According to DFT (LDA), Ag$_{3}$CuSe$_{2}$ [Ibam] (remark: doubtful: it includes the strain energy of another functional's geometry) has a total-energy difference E − E_R32 of 24.80 meV atom⁻¹.